DFT results

Formula & Symmetry & System & Theory & Remark & Result \\
\hline
regular Si-O bond near the interface of HfO2/nitrided SiO2 on Si(001) & - & 1.4 Å into the amorphous SiO2 from interface 2, the first interface of SiO2 with HfO2, total charge 0, reaction: Si-O + H2O → Si-OH + H-O & r²SCAN + transition-state theory with a kT/h prefactor & one path at one site in one model; not checked against measurements & log10 of the backward rate constant in s⁻¹, including ZPE correction, at 125 °C 7.3; log10 of the backward rate constant in s⁻¹, including ZPE correction, at 400 °C 9.8 \\
third transition state in the aqueous cleavage of the Si-O bond of Si(CF3)(OH)2-OSiH3 (a cluster model of a low-k film or a silane's monolayer) by H3PO4 & - & 3 further explicit waters, etchant at 1 mol/L, associative path; at this point: Si-O breaks & B3LYP-D4/C-PCM & - & length of the Si–O bond to the leaving group 2.245 angstrom; modulus of the imaginary frequency ωi 106 cm⁻¹ \\
α-TeO2 & P41212 & Se on O's site, with the pure elements as reservoirs & HSE06 & not checked against measurements & E_form (EF at midgap) 3.21 eV; most stable charge state with the Fermi level at midgap 0.00 e; defect formation energy at the valence band maximum (q = +2) 0.39 eV; defect formation energy at the valence band maximum (q = 0) 3.21 eV; defect formation energy at the valence band maximum (q = -2) 9.66 eV \\
second intermediate in the aqueous cleavage of the Si-N bond of Si(NHSiH3)2(NH2)-NHSiH3 (a cluster model of silicon nitride) by HF with HCl & - & 3 further explicit waters, etchant at 1 mol/L, its parts already together, associative path; at this point: adduct & B3LYP-D4/C-PCM & - & length of the Si–N bond to the leaving group 1.720 angstrom; new Si–F bond length 1.731 angstrom; ∠(new bond, bond to LG) 90 deg \\
interstitial F atom at the coincidence interface formed by the RuAl(110) and Ti(0001) surfaces & - & one solute per 1.26 nm² of interface, lattice-matched at 10:18 surface cells with a 5.3° twist, mismatch strain of -2.2% and -4.2% taken up by Ti & r²SCAN & this method missed its lab check; an idealized interface, with no sites tried inside the Ti; a lower, rearranged form isn't counted; the conductor would break within itself first & change in Griffith work of interfacial separation per solute atom (Rice-Wang, negative if embrittling), solute on the titanium fracture surface -2.37 eV; change in work of separation per area for cleavage that leaves the solute on titanium -0.30 J/m² \\
α-Al2O3 & - & Hf_Al-Cl_O, charge +1, spin 1/2, about C1 symmetry, nucleus: O with 3 Al at 1.81 to 1.96 Å and 1 Hf at 2.01 Å, 2.01 Å from the atom with the most spin & HSE06 & - & smallest-magnitude principal value of the ¹⁷O hyperfine tensor 7.44 MHz; ¹⁷O A-tensor eigenvalue of intermediate magnitude 8.14 MHz; oxygen-17 hyperfine interaction tensor eigenvalue farthest from zero -11.7 MHz; core-polarization contribution to the ¹⁷O isotropic hyperfine coupling constant 3.34 MHz \\
α-cristobalite SiO2(101) with 4.9 Q³ silanols/nm² & - & surface O atom (bonded to Si, and to Co of the adsorbate; 0.3 Å below the adsorbate-free surface's top heavy atom) beside the adsorbed product of the step O-Co(C5H5)* + HCOOH → O-Co(O2CH)* + CpH (earlier: CoCp2 binds at O-H and loses Cp as CpH), θ = 0.61 nm⁻² & PBEsol ΔSCF on r²SCAN+rVV10 geometries & its lab check passed, but had no case like this; the product may have lower forms & O 1s binding energy (referenced to the vacuum level of the adsorbate-free surface, calibrated to one measured line) 536.31 eV; binding energy offset of the oxygen 1s photoemission peak from the substrate's own peak -1.63 eV \\
monoclinic O2Zr & - & As_O, mean over crystal directions, 1×10²⁰ cm⁻³ defects of net charge +5, arsenic displaced on relaxation to a quasi-interstitial position by the empty threefold oxygen site, scattering by free electrons and holes omitted & r²SCAN + T-matrix and Boltzmann transport & this method missed its lab check on dopants that give free carriers; the host's anharmonic force constants fit less well than usual & κ_lat at 300 K with the defects modeled as pure mass disorder 9.97 W/(m K) \\
(001) SnF4 & - & reaction SnI4* → Sn vacancy + SnI4(g) at a top Sn atom (originally bonded to 6 F), cell area 1.65 nm² & HSE06-D3(BJ)//r²SCAN+rVV10 & not checked against measurements; a state may be metastable & energy to desorb the etch product 1.87 eV \\
CH(SiH3)CHCHCHCH ring adsorbed on Si/Ti-terminated Ti5Si3(0001) & - & - & RPBE//rev-vdW-DF2 & the same calculation in rev-vdW-DF2 missed its lab check on binding energies; the program warned about an electronic state; some starts fell apart, so it may be short-lived & harmonic Gibbs free energy of adsorption at 10 Pa and 200 °C -0.27 eV; harmonic Gibbs free energy of adsorption at 10 Pa and 300 °C 0.02 eV; harmonic Gibbs free energy of adsorption at 10 Pa and 400 °C 0.30 eV \\
the reaction Al(hfac)(CH3)* → Al(CH3)* + hfac* on Al/Cu-terminated θ-CuAl2(101) & - & hfac: hexafluoroacetylacetonate & harmonic transition-state theory on optB88-vdW//rev-vdW-DF2 & the same calculation in rev-vdW-DF2 missed its lab check on barriers; the surface itself rearranges; the saddle has no imaginary mode on a rigid slab & log₁₀(k_−1/s⁻¹), reverse step, per site with θ = 1 for each reacting adsorbate, T = 300 °C 10.1 \\
V_W in the near-interface region of amorphous Al2O3 on a WSe2 monolayer & - & in monolayer WSe2, 3.2 Å from interface 2, coordinated by 6 Se & HSE06+D3(BJ) & one site in one model; the carrier is trapped on other atoms nearby & total spin magnetic moment (q = -4) 2 μB; d_min(Se–Se) across the vacancy, q = -4 3.18 angstrom; largest local magnetic moment by Hirshfeld analysis, on W, charge state -4 0.52 μB \\
polar Pca2_1 HfO2(111) slab between the (0001) faces of two ruthenium electrodes shorted together & - & 6 cation planes thick, hcp Ru strained to fit the film, abrupt single-domain model, polarization counted from cubic fluorite, with 1 O added for each outermost cation at its top interface, polarized away from the top interface & HSE06 band edges on the r²SCAN+rVV10 line-up & this method missed its lab check & electron SBH at the interface on the tail side of the polarization vector 3.43 eV; electron Schottky barrier height with polarization pointing toward the interface 2.75 eV; hole Schottky barrier height with polarization pointing away from the interface 2.62 eV; hole barrier height for polarization directed toward the interface 3.30 eV \\
hydroxylated monoclinic HfO2(001) surface (7.6 bridging OH/nm²) & - & surface Hf atom (bonded to 6 O, and to 2 F of the adsorbate; 1.3 Å below the adsorbate-free surface's top heavy atom) beside reacted XeF2 (split into Xe (with no bond to the surface) and 2 × F (on Hf)), θ = 0.95 nm⁻² & HSE06 ΔSCF on r²SCAN+rVV10 geometries & its lab check passed, but had no case like this; other products may be lower; less sure for a transition metal in a compound & binding energy offset of the hafnium 4f7/2 photoemission peak from the substrate's own peak 0.49 eV \\
amorphous ZrO2 on amorphous Al2O3 & - & O atom (bonded to 3 Zr at 2.08 to 2.19 Å; 2.8 Å from the defect's centre; 4.0 Å into the amorphous ZrO2 from the interface) at an O vacancy (charge +2; 5.5 Å into the amorphous ZrO2 from the interface) in a stack & r²SCAN ΔSCF on HSE06 geometries & atoms' shifts narrowly missed their lab check; one small model of the interface; includes a wider rearrangement of the stack & O 1s BE shift vs. the same atom without the defect 0.06 eV \\
the intermediate in the aqueous oxidation of the Si-Si bond of Si(SiH3)(OH)2-SiH3 (a cluster model of silicon) by HO2⁻ & - & 1 further explicit water, etchant at 1 mol/L, multistep oxidation; at this point: adduct & B3LYP-D4/C-PCM & - & d(Si–Si) for the bond to the leaving group 2.369 angstrom \\